Simulation summary

Crystal, Symmetry, Theory, B_0 [GPa]
ZnWS₄, P2/c, PBEsol, 27
HfPd₉Sn₂, P4/mmm, PBEsol, 186
CuNCO, P21/m, rev-vdW-DF2, 14
zinc-blende Sn₀.₅Ge₀.₅, -, GFN1-xTB (tight binding), 65
BaRu₃Ni₂, P6/mmm, PBEsol, 164
MnAu₅Al, P4/mmm, PBEsol, 140
TiVNb2S8, P-3m1, rVV10, 46
Co₅Fe₃, Cmmm, PBEsol, 226
Sr₂ErPt₄Al₃, P4̄m2, PET-OMat-S (machine-learned potential), 83
CdAuF₅, P1̄, HSE06, 20
KGaBiH, P3m1, PBEsol, 23
AgZn5, P-62m, PBEsol, 103
WCo₂Zn, P4/mmm, PBEsol, 234
RuGe₂, C2/m, PET-OMat-S (machine-learned potential), 141
Mo₂CdC, R3m, PET-OMAD-S (machine-learned potential), 154
Sc₃ZrRu₄, C2/m, PBEsol, 168